crystal; symmetry; case; functional; result
ordered GaSe₀.₅S₀.₅; P6₃mc; -; DD-RSH-CAM with spin-orbit coupling; computed band-gap energy 2.4 eV
Ba₂SrPb₂O₇; Cm; -; DD-r2SCANH with spin-orbit coupling; Eg^dir − Eg (DD-r2SCANH) 0.03 eV
CeMo₂Si₂C; P4/mmm; -; DFT (r2SCAN); "maximum on-site magnetic moment 0.70 Bohr magnetons; magnetisation μ0M 0.00 T; abs(P(EF)) 0.0 %; ferromagnetic stabilization energy relative to the lowest competing magnetic order -29 meV per magnetic atom"
BiRuTcO₆; P312; -; DFT (r2SCAN); "mass per unit volume 7.24 g/cm3; decomposition energy ΔEd (compound minus competing phases) 46 meV atom⁻¹; crystal binding energy relative to isolated atoms 4.90 eV per atom"
KNbSe₂; P6₃/mmc; -; DFT (PBE); E_form -1.0 eV per atom
CuAl2-type Ta₂Ni; -; -; DFT (r2SCAN); "mass per unit volume 15.06 g/cm3; crystal binding energy relative to isolated atoms 7.11 eV per atom; density of states at the Fermi level 0.85 per eV per atom"
NiFe₂F₆; P4₂/mnm; -; r2SCAN+U; "mass per unit volume 4.42 g/cm3; decomposition energy ΔEd (compound minus competing phases) 4 meV atom⁻¹"
Fr₂NbOF₅; I4mm; -; r2SCAN+rVV10; volume 22 Å3/atom
ThMnAl; Amm2; -; DFT (r2SCAN); "maximum on-site magnetic moment 3.79 Bohr magnetons; magnetisation μ0M 0.01 T; abs(P(EF)) 8 %; ferromagnetic stabilization energy relative to the lowest competing magnetic order -72 meV per magnetic atom"
TlVI₃; P6₃/mmc; -; r2SCAN+U+rVV10; E_form -0.7 eV per atom
TlAg₅Se₃; P4/nbm; start: HSE06; GW (G0W0@HSE06); computed band-gap energy 0.5 eV
CaPtPb; Pnma; -; DFT (r2SCAN); "shear elastic modulus 20 GPa; modulus of elasticity 56 GPa"